Calculated properties

the reaction SiF3I* → SiF2I* + F* on Si-terminated C54-TiSi2(111) | harmonic transition-state theory on rev-vdW-DF2 (remark: this method missed its lab check on barriers; a lower path, on which other bonds change too, may exist; only an estimate, as no saddle converged) | decadic logarithm of the forward rate coefficient in s⁻¹ at 200 °C 3.9 | decadic logarithm of the forward rate coefficient in s⁻¹ at 300 °C 5.4 | decadic logarithm of the forward rate coefficient in s⁻¹ at 400 °C 6.3 | log10 of the reverse rate constant in s⁻¹ at 300 °C, per site at unit coverages 1.7 | log10 of the reactive uptake coefficient per gas-surface collision at T = 300 °C -8.4
surface reaction SiF2CH3* → SiFCH3* + F* on the Ni-terminated δ-Ni2Si(100) surface (axes b < a < c) | harmonic transition-state theory on optB88-vdW//rev-vdW-DF2 (remark: the same calculation in rev-vdW-DF2 missed its lab check on barriers) | decadic logarithm of the forward rate coefficient in s⁻¹ at 200 °C 4.2 | decadic logarithm of the forward rate coefficient in s⁻¹ at 300 °C 5.8 | decadic logarithm of the forward rate coefficient in s⁻¹ at 400 °C 6.8 | log10 of the reverse rate constant in s⁻¹ at 300 °C, per site at unit coverages 11.5
the reaction Ir(acac)(CO)2* → Ir(CO)2* + acac* on Ir(111) precovered with 7.4 Si per nm², 1.61 nm² cell, acac: acetylacetonate | harmonic transition-state theory on r²SCAN+rVV10//rev-vdW-DF2 (remark: the same calculation in rev-vdW-DF2 missed its lab check on clean surfaces' barriers; may be too fast, as any rise to the separated fragments isn't counted) | decadic logarithm of the forward rate coefficient in s⁻¹ at 200 °C 6.1 | decadic logarithm of the forward rate coefficient in s⁻¹ at 300 °C 7.7 | decadic logarithm of the forward rate coefficient in s⁻¹ at 400 °C 8.8 | log10 of the reactive uptake coefficient per gas-surface collision at T = 300 °C 0.0
the reaction Al(N(CH3)2)(MeCp)* → Al(MeCp)* + N(CH3)2* on Al/Sc-terminated Al3Sc(111) | harmonic transition-state theory on RPBE//rev-vdW-DF2 | decadic logarithm of the forward rate coefficient in s⁻¹ at 200 °C 8.0 | decadic logarithm of the forward rate coefficient in s⁻¹ at 300 °C 8.9 | decadic logarithm of the forward rate coefficient in s⁻¹ at 400 °C 9.6 | log10 of the reverse rate constant in s⁻¹ at 300 °C, per site at unit coverages 7.1
the reaction CH3C(C)C(CH2)CH3* + O* → CH3C(C)C(CH)CH3* + OH* on Ru(0001) | harmonic transition-state theory on rev-vdW-DF2 (remark: this method missed its lab check on barriers) | log10 k_fwd (s⁻¹ per site, unit coverages) at 200 °C -0.5 | log10 k_fwd (s⁻¹ per site, unit coverages) at 300 °C 2.0 | log10 k_fwd (s⁻¹ per site, unit coverages) at 400 °C 3.7 | log10 of the reverse rate constant in s⁻¹ at 300 °C, per site at unit coverages 2.5
CH2CNHCH2(ads) → CH2CNHCH(ads) + H(ads) on CoSi(100) with mixed Co/Si termination | harmonic transition-state theory on rev-vdW-DF2 (remark: this method missed its lab check on barriers) | decadic logarithm of the forward rate coefficient in s⁻¹ at 200 °C 10.2 | decadic logarithm of the forward rate coefficient in s⁻¹ at 300 °C 10.7 | decadic logarithm of the forward rate coefficient in s⁻¹ at 400 °C 11.1 | log10 of the reverse rate constant in s⁻¹ at 300 °C, per site at unit coverages 10.1
conversion of adsorbed MoO2Br2 and adsorbed boron into adsorbed MoO2Br and adsorbed BBr on Mo(321) | harmonic transition-state theory on RPBE//rev-vdW-DF2 (remark: the saddle has no imaginary mode on a rigid slab; close to its periodic image, so may depend on the cell's size; the barrier may be too low, as DFT didn't follow the whole path) | log10 k_fwd (s⁻¹ per site, unit coverages) at 200 °C -2.4 | log10 k_fwd (s⁻¹ per site, unit coverages) at 300 °C 0.2 | log10 k_fwd (s⁻¹ per site, unit coverages) at 400 °C 2.0 | log10 of the reverse rate constant in s⁻¹ at 300 °C, per site at unit coverages 3.2
reaction of an adsorbed hydrogen atom with IrH* to yield H2* and an adsorbed iridium atom on the Si-terminated IrSi(011) facet (unit cell with b < a < c) | harmonic transition-state theory on optB88-vdW//rev-vdW-DF2 (remark: the same calculation in rev-vdW-DF2 missed its lab check on barriers; a stray imaginary mode, so a lower structure may lie near; a lower minimum lies just before the saddle; no saddle was found on the path) | log10 k_fwd (s⁻¹ per site, unit coverages) at 200 °C 8.1 | log10 k_fwd (s⁻¹ per site, unit coverages) at 300 °C 9.6 | log10 k_fwd (s⁻¹ per site, unit coverages) at 400 °C 10.6